Computed values

[r2SCAN+U] Ba2Mn(PO4)2 in P21/c, No. 14, (001) slab, O-terminated, with Ba and PO2 beneath: surface energy = 0.56 J/m2
[DFT-r2SCAN] Sc4BiS2 in Cmcm, No. 63, (001) slab, terminated by a half layer of ScBi, with Sc beneath: surface energy = 1.14 J/m2
[DFT-r2SCAN] perovskite CuSeO3 in Pnma, (110) surface, ending in O over Se, O, O and 2 Cu: surface energy = 0.52 J/m2
[r2SCAN+rVV10] CuGa2AsTe2 in I-4m2, No. 119, (116) slab, CuGa2AsTe2-terminated, with CuGa2AsTe2 beneath: surface energy = 0.59 J/m2
[DFT-r2SCAN] Ba6Si2O in P21/c, No. 14, (010) slab, Ba-terminated, with Ba and Si beneath: surface energy = 0.34 J/m2
[DFT-r2SCAN] Lu2TiO5 in Pnma, No. 62, (101) slab, O-terminated, with Ti, Lu, O, 2 O, O, O, Ti, Lu, LuO and O beneath: surface energy = 1.09 J/m2
[r2SCAN+rVV10] ZrSnF6 in P2/c, No. 13, (001) slab, F-terminated, with F and F beneath: surface energy = 0.46 J/m2
[r2SCAN+rVV10] C16H10AgClN2O4 in Pc, No. 7, (010) slab, O-terminated, with 2 H (out of C2H2N2), 2 C (out of C2H), ClO (out of C2H2ClO), C2H2O2, C2H2 (out of C2H2ClO), H (out of C2H), H, AgC2, 2 C, C2N2 (out of C2H2N2) and CH2 beneath: surface energy = 0.26 J/m2